stishovite (SiO2) (P42/mnm)
functional: SevenNet-l3i5 (machine-learned potential)
ΔE relative to I-42d: 199.5 meV atom⁻¹